ZnCrO4 (space group Cmcm), at 600 K by r2SCAN → κ_lat 2.4 W/mK, isotopically pure lattice thermal conductivity 2.4 W/mK, lattice thermal conductivity at a grain size of 100 nm 2.2 W/mK, lattice contribution to the thermal diffusivity 0.78 mm²/s, constant-volume volumetric heat capacity ρc_v 3.13 MJ/(m³ K), anharmonic linewidth/frequency (heat-capacity-weighted, %) 6.5